| crystal | case | theory | shortest bond length O-Zn [Å] | longest bond length O-Zn [Å] | bond length O-Hf (to the adsorbate) [Å] |
|---|---|---|---|---|---|
| pristine (10$\bar{1}$0)-oriented slab of wurtzite-phase ZnO | surface O atom (bonded to 3 Zn, and to Hf of the adsorbate; 0.2 Å below the adsorbate-free surface's top heavy atom; one of 2 alike) beside intact adsorbed HfCl4, adsorbate coverage of 0.75 per nm² | r2SCAN+rVV10 | 2.01 | 2.07 | 2.01 |